Formula & Space group & Case & Theory & Remark & Dissolution energy of V from bulk V (Ti-rich) [eV] & Dissolution energy of V from bulk V (N-rich) [eV] \\
\hline
TiN & Fm-3m & vanadium incorporated on the titanium sublattice, Δμi ≤ 0 and vacancy E_f ≥ 0 as the only bounds on the rich limits, no limits from other compounds & RPBE on r2SCAN geometries & not checked against measurements & 0.41 & -1.35 \\